Computed values

[RPBE] beta-AlGaO3, (100) face, 17.3 Å slab (remark: doubtful: it includes the strain energy of another functional's geometry): surface energy = 0.57 J/m²
[PBE] HfZrO4 in I41/a, (110) surface, 3.6 Å film: surface energy = 0.80 J/m²
[LDA] gold sesquioxide (Au2O3) in Fdd2, (010) face, 12.8 Å slab (remark: doubtful: it includes the strain energy of another functional's geometry): surface energy = 1.61 J/m²
[SevenNet-l3i5 (machine-learned potential)] wurtzite AlAs in P63mc, (10-10) surface, 3.5 Å film: surface energy = 0.51 J/m²
[PET-OMAD-S (machine-learned potential)] RuTiSi in Pnma, (001) face, 10.9 Å slab: surface energy = 2.40 J/m²
[r2SCAN] D023-Ga3Zr, (100) face, 6.0 Å slab (remark: doubtful: it includes the strain energy of another functional's geometry): surface energy = 1.36 J/m²
[SevenNet-l3i5 (machine-learned potential)] zirconium diphosphide (ZrP2) in Pnma, (010) face, 5.2 Å slab: surface energy = 1.17 J/m²
[PET-OMat-S (machine-learned potential)] VScB2 in P21/m, (010) face, 6.1 Å slab: surface energy = 2.52 J/m²
[PBE] NiFeMn in I4mm, (110) face, 6.9 Å slab (remark: not the ground state): surface energy = 2.12 J/m²
[MACE-MPA-0 (machine-learned potential)] Al2TaTi in Pmmm, (110) face, 9.3 Å slab: surface energy = 1.74 J/m²
[rev-vdW-DF2] titanium(III) nitride (TiN), (001) face, 14.9 Å slab (remark: doubtful: it includes the strain energy of another functional's geometry): surface energy = 1.72 J/m²
[PET-MAD-S 1.6 (machine-learned potential)] C11b tungsten silicide, (110) face, 9.1 Å slab: surface energy = 2.28 J/m²